DFT results

Compound, Symmetry, Case, Method, Remark, Result
diamond (C), -, Ar_i center, DFT-HSE06, the carriers may be the host's own; a lower state may be missing; the host's gap may be too narrow; this method missed its lab check, (1+/2+) level relative to the valence band maximum 0.89 eV; (1+/2+) level's depth below the conduction band minimum 4.41 eV; (0/1+) level relative to the valence band maximum 1.36 eV; (0/1+) level's depth below the conduction band minimum 3.94 eV
W interstitial inside the layer of free-standing monolayer 2H-WTe2, -, -, DFT-HSE06, the defect holds the carrier little better than the perfect sheet does; such values missed their lab check, (2−/1−) level relative to the valence band maximum 1.89 eV; (2−/1−) level's depth below the conduction band minimum -0.36 eV; (-1/-2) charge transition level relative to the vacuum level -3.11 eV
2H-WSe2, -, B_W center, r²SCAN+rVV10 with HSE06 band edges, this method missed its lab check, (1−/0) level relative to the valence band maximum 0.62 eV; (1−/0) level's depth below the conduction band minimum 0.88 eV; (2−/1−) level relative to the valence band maximum 1.07 eV; (2−/1−) level's depth below the conduction band minimum 0.44 eV
Ag_W in free-standing monolayer 2H-WS2, -, -, r²SCAN+rVV10+SOC, such values missed their lab check, (0/1+) level relative to the valence band maximum 0.08 eV; (0/1+) level's depth below the conduction band minimum 1.63 eV; (+1/0) charge transition level relative to the vacuum level -5.65 eV; (1−/0) level relative to the valence band maximum 1.09 eV; (1−/0) level's depth below the conduction band minimum 0.62 eV; (0/-1) charge transition level relative to the vacuum level -4.63 eV
tetragonal GeSi3, P-4m2, "Li_i center, alloy with ordered site occupancies", DD-RSH-CAM + a hydrogenic model with r²SCAN's band mass, a lower state may be missing; this method missed its lab check, (0/1+) level relative to the valence band maximum 0.87 eV; (0/1+) level's depth below the conduction band minimum 0.03 eV
ferroelectric LiTaO3, -, Mo_Li center, DFT-HSE06, less sure for a partly filled d or f shell; an unsure finite-size correction; the host's gap is unsure, (4+/5+) level relative to the valence band maximum 2.31 eV; (4+/5+) level's depth below the conduction band minimum 3.17 eV
monoclinic HfO2, -, "Hg_Hf center, net spin moment: 1 μB for charge -3, 0 μB for charge -4, metastable defect configuration for charge -3", DFT-r2SCAN, one charge is never the lowest (negative U); it has rearranged away from the named sites; this method missed its lab check, (4−/3−) level relative to the valence band maximum 3.04 eV; (4−/3−) level's depth below the conduction band minimum 1.54 eV
orthorhombic GeAsSe, Pnna, Si_i center, r²SCAN+rVV10 with HSE06 band edges, a lower state may be missing, (1+/2+) level relative to the valence band maximum 0.68 eV; (1+/2+) level's depth below the conduction band minimum 1.59 eV
2H-MoS2, P6_3/mmc, Ir_Mo center, DD-RSH-CAM, "spin-orbit coupling matters here, and is left out; less sure for a partly filled d or f shell", (0/1+) level relative to the valence band maximum 0.46 eV; (0/1+) level's depth below the conduction band minimum 1.01 eV; (1−/0) level relative to the valence band maximum 0.79 eV; (1−/0) level's depth below the conduction band minimum 0.67 eV
freestanding 1T-ZrSe2 monolayer with one Zr vacancy, -, -, DFT-HSE06, such values missed their lab check, (0/2+) level relative to the valence band maximum -0.03 eV; (0/2+) level's depth below the conduction band minimum 1.23 eV; (+2/0) charge transition level relative to the vacuum level -6.20 eV; (2−/0) level relative to the valence band maximum 0.98 eV; (2−/0) level's depth below the conduction band minimum 0.23 eV; (0/-2) charge transition level relative to the vacuum level -5.20 eV
CuAu-I GaAlAs2, -, "Te_As center, alloy with ordered site occupancies", r²SCAN with HSE06 band edges + a hydrogenic model with r²SCAN's band mass, not converged with the cell's size; this method missed its lab check, (0/1+) level relative to the valence band maximum 1.83 eV; (0/1+) level's depth below the conduction band minimum 0.02 eV
monoclinic GaAl7N8, Cm, "Sb_Ga center, alloy with ordered site occupancies", r²SCAN with HSE06 band edges, a charge may not be stable; the host's gap may be too narrow, (0/1+) level relative to the valence band maximum 3.35 eV; (0/1+) level's depth below the conduction band minimum 1.88 eV; (2−/1−) level relative to the valence band maximum 4.98 eV; (2−/1−) level's depth below the conduction band minimum 0.25 eV